Calculated properties

formula & space group & system & method & remark & result \\
\hline
ordered Zr₀.₄Ti₀.₆N(010) & Immm, no. 71 & 4.4 Å thin film & hybrid DFT (HSE06) & doubtful & electronic density of states near the Fermi level (within about 0.2 eV) 0.396 states/eV per atom \\
MnCuGa(112̄0) & P6̄m2, no. 187 & 4.1 Å thin film & HSEsol & - & electronic density of states near the Fermi level (within about 0.2 eV) 0.432 states/eV per atom; spin polarization near E_F -38.46 %; highest spin moment of any atom 4.170 μ_B \\
Co₄Pt₂Cu(112̄0) & R3̄m, no. 166 & 3.9 Å thin film & DFT (r2SCAN) & - & electronic density of states near the Fermi level (within about 0.2 eV) 0.894 states/eV per atom; spin polarization near E_F -49.57 %; highest spin moment of any atom 2.099 μ_B \\
CdSnZn₂Te₄(100) & C2/m, no. 12 & 6.8 Å thin film & optPBE-vdW & - & electronic density of states near the Fermi level (within about 0.2 eV) 0.271 states/eV per atom \\
CoAg₂Cu₃(112̄0) & P3̄m1, no. 164 & 8.0 Å thin film & hybrid DFT (HSE06) & doubtful: the cells may be in different spin or electronic states, so their differences needn't come from the stated change & electronic density of states near the Fermi level (within about 0.2 eV) 0.300 states/eV per atom; spin polarization near E_F -0.95 %; highest spin moment of any atom 2.073 μ_B \\
CoPt2Al4 & R-3m & (10-11) surface, 10.7 Å film & vdW-DF3-opt1 & - & electronic density of states near the Fermi level (within about 0.2 eV) 0.228 states/eV per atom \\
MoIr₃(0001) & P6₃/mmc, no. 194 & 8.7 Å thin film & WC & - & electronic density of states near the Fermi level (within about 0.2 eV) 0.780 states/eV per atom \\
La₃PSe₂ & Immm, no. 71 & - & hybrid DFT (HSE06) & - & electronic density of states near the Fermi level (within about 0.2 eV) 0.361 states/eV per atom \\